Calculated properties

Q: What does DFT (r2SCAN) give for AuCd₂ (Fm-3m, cubic)?
A: The energy of formation is -0.2 eV/atom.

Q: What does hybrid DFT (HSE06) give for Ba₅SrMo₄O₁₈ (C2, monoclinic)?
A: The energy of formation is -2.6 eV/atom.